DFT results

a-SiO2 with an OH site density of 4.1 sites/nm², MoF6 adsorbed on a full inhibitor layer of (dimethylamino)trimethylsilane (bound by SiMe3(NMe2) + H* → SiC3H9* + C2H7N; 2.8 per nm²), 1.45 nm² surface unit cell / r2SCAN+rVV10 (remark: one patch of a glass that a learned potential made; the slab has a lower form) / shortest distance from the molecule's F to an inhibitor's H 2.56 angstrom / height of the precursor's Mo relative to the undisturbed layer's topmost non-H atom 1.1 angstrom / net Bader charge of the adsorbed molecule -0.06 e
clean (100)-oriented TiN surface, MoF6 adsorbed on a full inhibitor layer of ethanol (bound by EtOH → C2H5O* + ½ H2; 6.7 per nm²), 1.78 nm² surface unit cell / r2SCAN+rVV10 (remark: it binds more strongly between the inhibitors; its electronic state is in doubt; the adsorbed precursor is ionized, so this holds only at about one per cell) / shortest distance from the molecule's F to an inhibitor's H 2.17 angstrom / height of the precursor's Mo relative to the undisturbed layer's topmost non-H atom 2.3 angstrom / net Bader charge of the adsorbed molecule -0.81 e